Simulation summary

| formula | symmetry | method | average electron effective mass [m₀] |
|---|---|---|---|
| tetragonal NaAgO | I4/mmm | LAK | 0.58 |
| tetragonal Ba3ZrSn2O9 | P4/mmm | r2SCAN | 0.28 |